DFT results

When C at the Σ3 (111)[1-10] symmetric tilt grain boundary (coherent twin) in fcc Ir (1.3 solute atoms per nm²) is calculated with DFT-PBEsol (remark: the same calculation in r2SCAN missed its lab check; the solute's site lies off the boundary plane), the strongest-binding-site segregation energy, relative to the most stable site in bulk Ir (negative if bound) is 0.01 eV.